trigonal RbLiSnF6 (P312)
functional: DFT (r2SCAN)
m_e*: 0.75 m0

orthorhombic SrLaAuSTe2 (Cmcm)
functional: HISS+SOC
remark: doubtful
m_e*: 0.74 m0

rhombohedral Sn3S4Se2 (R3), 2D sheet, 2-layer slab
functional: DFT (LDA)
m_e*: 0.34 m0

trigonal CsInVCl6 (P312)
functional: r²SCAN+rVV10
remark: not the ground state
m_e*: 0.91 m0

tetragonal Cs2GeBrCl4I (I4mm)
functional: hybrid DFT (HSE06)
m_e*: 0.57 m0

monoclinic Na3AgAu2C6 (C2/m)
functional: DFT (r2SCAN)
m_e*: 0.30 m0

triclinic HgHI (P1), 2D sheet, 2-layer slab
functional: rev-vdW-DF2
m_e*: 0.29 m0

orthorhombic Cd2SeS (Pmc21)
functional: DFT (PBEsol)
m_e*: 0.08 m0

rhombohedral zinc telluride (R-3m), 2D sheet, 2-layer slab
functional: PBEsol+D3(BJ)
m_e*: 0.09 m0

MgZnSe2 (Pmc21)
functional: r²SCAN+D3(BJ)+SOC
m_e*: 0.18 m0

tetragonal Cs2AsF5 (I4mm)
functional: MS-PBEl
m_e*: 1.77 m0

monoclinic Rb2In2Se3S (Pm)
functional: DFT (PBEsol)
m_e*: 0.14 m0